Calculated properties

formula, symmetry, system, functional, remark, result
InGaZnO4, P2/m, "vacant In site complexed with Si incorporated on the Ga sublattice, with its cations ordered, on the In site with 6 O neighbours at a mean 2.19 Å, net spin 2 μB at charge +2 and 1 μB at charge +1", DD-r²SCAN, the same atoms are lower as another defect; such values missed their lab check, "vertical PL energy, conduction band electron captured by the defect at q = +2 1.59 eV; vertical photoionization energy for electron emission from charge state +1 4.07 eV; E_abs for hole photoemission to the valence band from q = +2 (vertical) 2.49 eV"
monoclinic HfO2, -, "Ti incorporated on the Hf sublattice complexed with F incorporated on the O sublattice, charge -1, spin 1, on the O site with 3 Hf at a mean 2.08 Å, about C1 symmetry, nucleus: O with 3 Hf at 2.09 to 2.18 Å and 1 Ti at 2.21 Å, 2.21 Å from the atom with the most spin", r²SCAN on HSE06 geometries, in a test radical the isotropic part was over 25% off the all-electron value, isotropic part of the ¹⁷O hyperfine tensor 0.32 MHz; uniaxial hyperfine constant b of the oxygen-17 nucleus (A∥ = a + 2b) 0.67 MHz
amorphous In-Ga oxide (In:Ga = 1:2), -, "In atom (neighbours O at 2.11, 2.19, 2.19, 2.24, 2.24, 2.38 and 2.51 Å; nearest metal Ga at 3.19 Å; 3.24 Å from the defect) at interstitial H (charge +1; as a hydroxyl; nearest metals Ga at 2.3 Å, Ga at 2.4 Å, In at 2.5 Å, Ga at 3.0 Å and In at 3.0 Å)", HSE06 on r²SCAN geometries, "such values missed their lab check, which had only other elements; a learned potential made the glass", ¹¹⁵In NMR quadrupolar coupling parameter C_Q 276 MHz; η (EFG) 0.45
"bare, distorted (100) surface of cubic TaN", -, "surface Ta atom (bonded to 5 N, and to Cl of the adsorbate; 0.7 Å below the adsorbate-free surface's top heavy atom; one of 2 alike) beside intact adsorbed MoOCl4, coverage 0.65 per nm²", RPBE ΔSCF on r²SCAN+rVV10 geometries, "its lab check passed, but had no case like this; the thin slab distorts; the surface is metastable, as it has a lower form; partly dissociated, with a bond stretched by over 18%; the slab is probably too thin, so it may be 0.4 eV off; at best metastable, as a reacted form is lower", Ta 4f7/2 binding energy shift relative to the substrate peak 0.02 eV